cubic LiScIn2Cl6 [#225] by r2SCAN+rVV10 → mean Bader atomic volume of lithium 3.5 Å³, mean Bader atomic volume of scandium 9.4 Å³, mean Bader atomic volume of indium 29.9 Å³, mean Bader atomic volume of chlorine 28.6 Å³
Zr5Si3N [P63/mcm] by r2SCAN → mean Bader atomic volume of zirconium 14.2 Å³, mean Bader atomic volume of silicon 23.2 Å³, mean Bader atomic volume of nitrogen 12.1 Å³
Rb4Cd3SnCl12 [Im-3m] by r2SCAN+rVV10 → mean Bader atomic volume of rubidium 30.8 Å³, mean Bader atomic volume of cadmium 15.4 Å³, mean Bader atomic volume of tin 19.3 Å³, mean Bader atomic volume of chlorine 32.7 Å³
monoclinic La8Au2Zn [#12] by r2SCAN → mean Bader atomic volume of lanthanum 29.7 Å³, mean Bader atomic volume of gold 36.2 Å³, mean Bader atomic volume of zinc 32.9 Å³
Sc3RhGa3Sn2 [P-62m] by r2SCAN → mean Bader atomic volume of scandium 12.3 Å³, mean Bader atomic volume of rhodium 22.0 Å³, mean Bader atomic volume of gallium 18.0 Å³, mean Bader atomic volume of tin 30.9 Å³
monoclinic Co2VSe4 [#12] by r2SCAN → mean Bader atomic volume of cobalt 10.7 Å³, mean Bader atomic volume of vanadium 10.3 Å³, mean Bader atomic volume of selenium 22.8 Å³
orthorhombic Zr2ZnIn5 [#55] by r2SCAN → mean Bader atomic volume of zirconium 17.2 Å³, mean Bader atomic volume of zinc 18.3 Å³, mean Bader atomic volume of indium 23.3 Å³
hexagonal AgAu6Zn2 [#189] by r2SCAN → mean Bader atomic volume of silver 15.1 Å³, mean Bader atomic volume of gold 18.6 Å³, mean Bader atomic volume of zinc 11.9 Å³
C6H16Cl6N4O4Re [P-1] by r2SCAN+rVV10 → mean Bader atomic volume of nitrogen 13.5 Å³, mean Bader atomic volume of hydrogen 2.9 Å³, mean Bader atomic volume of rhenium 13.3 Å³, mean Bader atomic volume of carbon 9.4 Å³, mean Bader atomic volume of oxygen 18.8 Å³, mean Bader atomic volume of chlorine 29.2 Å³
cubic TeSe [#225] by r2SCAN+rVV10 → mean Bader atomic volume of tellurium 28.6 Å³, mean Bader atomic volume of selenium 24.8 Å³
monoclinic C11H10N2O [#9] by r2SCAN+rVV10 → mean Bader atomic volume of carbon 9.6 Å³, mean Bader atomic volume of hydrogen 6.3 Å³, mean Bader atomic volume of oxygen 17.4 Å³, mean Bader atomic volume of nitrogen 11.0 Å³
monoclinic Na2TlGa3I6 [#12] by r2SCAN+rVV10 → mean Bader atomic volume of sodium 10.4 Å³, mean Bader atomic volume of thallium 32.2 Å³, mean Bader atomic volume of gallium 25.1 Å³, mean Bader atomic volume of iodine 49.7 Å³
tetragonal La2CuIn7 [#99] by r2SCAN → mean Bader atomic volume of lanthanum 26.5 Å³, mean Bader atomic volume of copper 18.4 Å³, mean Bader atomic volume of indium 26.7 Å³
Na3CmF8 [I4/mmm] by r2SCAN → mean Bader atomic volume of sodium 7.9 Å³, mean Bader volume per curium atom 13.8 Å³, mean Bader atomic volume of fluorine 14.6 Å³
hexagonal ScMgIn [#194] by r2SCAN → mean Bader atomic volume of scandium 14.8 Å³, mean Bader atomic volume of magnesium 7.5 Å³, mean Bader atomic volume of indium 44.4 Å³
trigonal Ti3Ni4Ga2 [#164] by r2SCAN → mean Bader atomic volume of titanium 10.0 Å³, mean Bader atomic volume of nickel 14.2 Å³, mean Bader atomic volume of gallium 14.4 Å³
orthorhombic FePd5Cu6 [#71] by r2SCAN → mean Bader atomic volume of iron 11.1 Å³, mean Bader atomic volume of palladium 15.7 Å³, mean Bader atomic volume of copper 11.3 Å³
tetragonal La8O8Te3Se [#123] by r2SCAN → mean Bader atomic volume of lanthanum 20.3 Å³, mean Bader atomic volume of oxygen 13.7 Å³, mean Bader atomic volume of tellurium 43.4 Å³, mean Bader atomic volume of selenium 37.9 Å³
orthorhombic NiRhPt2 [#65] by r2SCAN → mean Bader atomic volume of nickel 10.2 Å³, mean Bader atomic volume of rhodium 13.5 Å³, mean Bader atomic volume of platinum 16.1 Å³
monoclinic La8CuGa2 [#12] by r2SCAN → mean Bader atomic volume of lanthanum 29.9 Å³, mean Bader atomic volume of copper 28.4 Å³, mean Bader atomic volume of gallium 32.9 Å³
triclinic CuTeF6 [#2] by r2SCAN+U → mean Bader atomic volume of copper 8.8 Å³, mean Bader atomic volume of tellurium 13.0 Å³, mean Bader atomic volume of fluorine 15.2 Å³
Cs2PdSb2 [Cmcm] by r2SCAN+rVV10 → mean Bader atomic volume of cesium 40.0 Å³, mean Bader atomic volume of palladium 24.2 Å³, mean Bader atomic volume of antimony 43.9 Å³
tetragonal CaHf2Pd3 [#123] by r2SCAN → mean Bader atomic volume of calcium 14.7 Å³, mean Bader atomic volume of hafnium 13.9 Å³, mean Bader atomic volume of palladium 25.3 Å³
triclinic C18H30CdN4O6S2 [#2] by r2SCAN+rVV10 → mean Bader atomic volume of nitrogen 11.2 Å³, mean Bader atomic volume of hydrogen 5.9 Å³, mean Bader atomic volume of cadmium 15.6 Å³, mean Bader atomic volume of carbon 9.6 Å³, mean Bader atomic volume of oxygen 17.3 Å³, mean Bader atomic volume of sulfur 5.1 Å³
orthorhombic KVOF3 [#62] by r2SCAN+U → mean Bader atomic volume of potassium 19.1 Å³, mean Bader atomic volume of vanadium 7.3 Å³, mean Bader atomic volume of oxygen 18.8 Å³, mean Bader atomic volume of fluorine 14.0 Å³
monoclinic C6H7Br4NTi [#14] by r2SCAN+rVV10 → mean Bader atomic volume of nitrogen 12.1 Å³, mean Bader atomic volume of hydrogen 6.3 Å³, mean Bader atomic volume of titanium 9.4 Å³, mean Bader atomic volume of carbon 10.7 Å³, mean Bader atomic volume of bromine 37.7 Å³
VCrMn2 [P4/mmm] by r2SCAN → mean Bader atomic volume of vanadium 12.0 Å³, mean Bader atomic volume of chromium 13.7 Å³, mean Bader atomic volume of manganese 14.8 Å³
ScZr2P3 [Pnma] by r2SCAN → mean Bader atomic volume of scandium 10.5 Å³, mean Bader atomic volume of zirconium 13.5 Å³, mean Bader atomic volume of phosphorus 24.6 Å³
tetragonal Ti3Si [#82] by r2SCAN → mean Bader atomic volume of titanium 13.7 Å³, mean Bader atomic volume of silicon 23.9 Å³
PuRh3 [Pm-3m] by r2SCAN → mean Bader atomic volume of plutonium 16.4 Å³, mean Bader atomic volume of rhodium 16.2 Å³
triclinic Y6CoBr10 [#2] by r2SCAN+rVV10 → mean Bader atomic volume of yttrium 16.3 Å³, mean Bader atomic volume of cobalt 31.4 Å³, mean Bader atomic volume of bromine 38.0 Å³
Hf6Zr2N [Fm-3m] by r2SCAN → mean Bader atomic volume of hafnium 21.3 Å³, mean Bader atomic volume of zirconium 21.3 Å³, mean Bader atomic volume of nitrogen 12.2 Å³